Computed values

formula; space group; method; result; measured
SrScCl5; P21/c, no. 14; r2SCAN; "density 2.54 g/cm³; energy above competing phases 34 meV/atom; cohesive energy 4.35 eV/atom"; -
NbSI; F-43m, no. 216; r2SCAN+rVV10; "density 5.44 g/cm³; energy above competing phases 10 meV/atom; cohesive energy 4.81 eV/atom"; -
Co6Pt; R-3, no. 148; r2SCAN; "density 11.27 g/cm³; energy above competing phases 55 meV/atom; cohesive energy 4.87 eV/atom; states at Fermi level 0.91 per eV per atom"; -
Pd5Au2Tl; P4/mmm, no. 123; PBE; "density 13.96 g/cm³; energy above competing phases 0 meV/atom; cohesive energy 3.47 eV/atom; states at Fermi level 0.62 per eV per atom"; -
moncheite (platinum ditelluride); -; r2SCAN+D4; "density 9.91 g/cm³; energy above competing phases -81 meV/atom; states at Fermi level 0.40 per eV per atom"; density = 10.16 g/cm³ (moncheite)
Li4RhO4; P42/mcm; r2SCAN; "density 3.23 g/cm³; energy above competing phases 358 meV/atom; cohesive energy 3.93 eV/atom"; -
LiRh2Al3; P-3m1, no. 164; r2SCAN; "density 6.10 g/cm³; energy above competing phases 11 meV/atom; cohesive energy 4.75 eV/atom; states at Fermi level 0.34 per eV per atom"; -
Sr2NiRuO6; I4/m; r2SCAN+U; "density 5.96 g/cm³; energy above competing phases 8 meV/atom; states at Fermi level 0.48 per eV per atom"; -
RbCdZrF7; Cmcm, no. 63; r2SCAN; "density 4.35 g/cm³; energy above competing phases 2 meV/atom; cohesive energy 4.80 eV/atom"; -
WCoSi; P4122; r2SCAN; "density 12.41 g/cm³; energy above competing phases 59 meV/atom; cohesive energy 6.11 eV/atom; states at Fermi level 0.58 per eV per atom"; -
ordered Zr0.5Ti0.5Al2; P63mc, no. 186; r2SCAN; "density 4.09 g/cm³; energy above competing phases 45 meV/atom; cohesive energy 4.62 eV/atom; states at Fermi level 0.29 per eV per atom"; -
SnSO4; C2; PBE; "density 3.71 g/cm³; energy above competing phases -13 meV/atom; cohesive energy 4.48 eV/atom"; SnSO4 (Pnma): density = 4.15 g/cm³
BaPtSi; P213, no. 198; r2SCAN+rVV10; "density 8.15 g/cm³; energy above competing phases -177 meV/atom; cohesive energy 5.45 eV/atom; states at Fermi level 0.20 per eV per atom"; -
EuB2O3F2; P321; r2SCAN; "density 5.56 g/cm³; energy above competing phases 66 meV/atom; cohesive energy 6.21 eV/atom"; -
YbLu2Te4; R-3m, no. 166; r2SCAN+rVV10; "density 7.64 g/cm³; energy above competing phases 53 meV/atom; cohesive energy 4.64 eV/atom"; -
CoFe2F6; P42/mnm, no. 136; r2SCAN+U; "density 4.35 g/cm³; energy above competing phases 2 meV/atom"; -